When an ultrathin sheet of ReTaSe4 is calculated with DFT (r2SCAN), the electron affinity is 4.10 eV.

We ran hybrid DFT (HSE06) on an ultrathin sheet of SnPbO2 (remark: doubtful) and found that its electron affinity is 2.26 eV.

When an ultrathin sheet of calcium iodide (CaI2) (using the PbI2 cell parameters) is calculated with HSE06@PBE, the electron affinity is 2.13 eV.

We ran hybrid DFT (HSE06) on an ultrathin sheet of gallium selenide (GaSe) and found that its electron affinity is 3.30 eV.

We ran r2SCAN+rVV10 on an ultrathin sheet of Sn3Se5S (remark: doubtful) and found that its electron affinity is 5.17 eV.

When an ultrathin sheet of Mn2AsPS6 is calculated with DFT (PBEsol) (remark: doubtful), the electron affinity is 4.66 eV.

We ran RPBE on an ultrathin sheet of InTeI (uniaxial ε = +1.5% along the shortest lattice translation) and found that its electron affinity is 4.16 eV.

When an ultrathin sheet of tungsten diselenide (WSe2) is calculated with DFT (r2SCAN), the electron affinity is 3.69 eV.